At the optB88-vdW//r²SCAN+rVV10 level, the reaction [C11H19O2]* + Ru(EtCp)2 → EtCp* + [C11H19O2]Ru(EtCp)* (Ru(EtCp)2 = bis(ethylcyclopentadienyl)ruthenium) at a full inhibitor layer of 2,2,6,6-tetramethyl-3,5-heptanedione (enol) (bound by Hthd → C11H19O2* + ½ H2; 1.7 per nm²) on clean TiN(100) (1.78 nm² periodic slab model) (remark: not checked against measurements; from a constrained structure, not a true saddle; its electronic state is in doubt) shows an apparent activation energy relative to the separated reactants of 5.40 eV and an E_a from the adsorbed state of 6.30 eV.
According to r²SCAN+rVV10, the reaction Si(NCO)4 → Si(NCO)3* + NCO* at a full inhibitor layer of butanethiol (bound by BuSH → C4H9S* + ½ H2; 6.1 per nm²), less one molecule per cell, on clean copper (111) surface (1.48 nm² periodic slab model) (remark: not checked against measurements; a higher saddle may lie on the way; from a constrained structure, not a true saddle) has an apparent activation energy relative to the separated reactants of 1.88 eV, an E_a from the adsorbed state of 2.63 eV and an increase in TS energy caused by the inhibitor, relative to the uninhibited surface, each at its best site of 1.60 eV.
According to optB88-vdW//r²SCAN+rVV10, the reaction SiH3(NiPr2) → SiH2(NiPr2)* + H* (SiH3(NiPr2) = (diisopropylamino)silane) at a full inhibitor layer of aniline (bound by aniline → C6H6N* + ½ H2; 2.7 per nm²), less one molecule per cell, on clean tungsten (110) surface (1.48 nm² periodic slab model) (remark: not checked against measurements) has an apparent activation energy relative to the separated reactants of -3.09 eV, an E_a from the adsorbed state of 0.15 eV and an adsorbed-product state energy with respect to the isolated reactants of -3.23 eV.
According to r²SCAN+rVV10, the reaction [C6H5N]H* + Ru(EtCp)2 → [C6H5N]Ru(EtCp)* + EtCpH (Ru(EtCp)2 = bis(ethylcyclopentadienyl)ruthenium) at a full inhibitor layer of aniline (bound by aniline + OH* → C6H6N* + H2O; 4.3 per nm²), less one molecule per cell, on amorphous InGaZnO4 with 6.9 OH per nm² (1.16 nm² cell) (remark: not checked against measurements; a higher saddle may lie on the way; one patch of a glass that a learned potential made; the slab has a lower form) has an apparent activation energy relative to the separated reactants of 3.40 eV.
At the rev-vdW-DF2//r²SCAN+rVV10 level, the reaction O-H* + Mn(EtCp)2 → O-Mn(EtCp)* + EtCpH (Mn(EtCp)2 = bis(ethylcyclopentadienyl)manganese) on OH-terminated amorphous SiO2 (4.1 OH nm⁻²) (1.45 nm² periodic slab model) (remark: r2SCAN+rVV10 missed its lab check on barriers; one patch of a glass that a learned potential made; the gas's spin state is unsure; the slab has a lower form) shows an apparent activation energy relative to the separated reactants of -0.64 eV.
At the ωB97M-V//r²SCAN+rVV10 level, the reaction Hf(NMe2)4 → Hf(NMe2)3* + NMe2* (Hf(NMe2)4 = tetrakis(dimethylamido)hafnium) at a full inhibitor layer of aniline (bound by aniline → C6H6N* + H*; 1.7 per nm²), less one molecule per cell, on bare amorphous HfO2 (1.19 nm² cell) (remark: not checked against measurements; from a constrained structure, not a true saddle; one patch of a glass that a learned potential made; the constraint may raise the top; the reference layer relaxed to a lower form) shows an apparent activation energy relative to the separated reactants of -2.41 eV, an E_a from the adsorbed state of 1.06 eV and an increase in TS energy caused by the inhibitor, relative to the uninhibited surface, each at its best site of 1.37 eV.
At the r²SCAN+rVV10 level, the reaction [C8H17O3P]H* + MoO2Cl2 → [C8H17O3P]MoOCl2(OH)* at a full inhibitor layer of octylphosphonic acid (bound by OctPO3H2 → PC8H18O3* + ½ H2; 5.9 per nm²), less one molecule per cell, on clean molybdenum (110) surface (1.54 nm² periodic slab model) (remark: not checked against measurements; an unconfirmed saddle; other bonds change too; the reference layer relaxed to a lower form) shows an apparent activation energy relative to the separated reactants of -0.16 eV and an E_a from the adsorbed state of 0.71 eV.
At the optB88-vdW//r²SCAN+rVV10 level, the reaction Mo(CO)6 → Mo(CO)5* + CO at a full inhibitor layer of trimethoxy(phenyl)silane (bound by SiPh(OMe)3 + H* → SiC8H11O2* + CH4O; 1.8 per nm²) on OH-terminated amorphous Al2O3 (7.2 OH nm⁻²) (1.11 nm² periodic slab model) (remark: not checked against measurements; one patch of a glass that a learned potential made; the slab has a lower form) shows an apparent activation energy relative to the separated reactants of 1.08 eV, an E_a from the adsorbed state of 1.85 eV, an adsorbed-product state energy with respect to the isolated reactants of 1.08 eV and an energy of the separated products relative to the separated reactants of 0.68 eV.
At the rev-vdW-DF2//r²SCAN+rVV10 level, the reaction Hf(NMe2)4 → Hf(NMe2)3* + NMe2* (Hf(NMe2)4 = tetrakis(dimethylamido)hafnium) at a full inhibitor layer of butyltrihydroxysilane (bound by Si(nBu)(OH)3 → SiC4H11O3* + ½ H2; 5.1 per nm²) on clean ruthenium (0001) surface (1.57 nm² periodic slab model) (remark: not checked against measurements; a surface atom is drawn up, over an unknown barrier; from a constrained structure, not a true saddle; includes a rearrangement of the surface; its electronic state is in doubt; the inhibitors move aside, over an unknown barrier) shows an apparent activation energy relative to the separated reactants of 6.42 eV, an E_a from the adsorbed state of 6.99 eV and an increase in TS energy caused by the inhibitor, relative to the uninhibited surface, each at its best site of 8.98 eV.
According to optB88-vdW//r²SCAN+rVV10, the reaction [C6H6N]* + MoCl5 → Cl* + [C6H6N]MoCl4 at a full inhibitor layer of aniline (bound by aniline → C6H6N* + H*; 3.6 per nm²) on clean CoSi2(111) surface with Si-Co-Si trilayer termination (1.10 nm² periodic slab model) (remark: not checked against measurements; an unconfirmed saddle) has an apparent activation energy relative to the separated reactants of 0.56 eV.